one Au atom on free-standing pristine graphene
functional: rev-vdW-DF2 on r²SCAN+rVV10 geometries
remark: not checked against measurements
activation energy for penetration of the sheet from the site where it lands: 10.06 eV

one W atom on free-standing graphene with a divacancy whose 4 rim atoms each carry one H
functional: RPBE on r²SCAN+rVV10 geometries
remark: not checked against measurements; a trap on the path costs more to leave; assumes that the spin changes freely
activation energy for penetration of the sheet from the site where it lands: 0.87 eV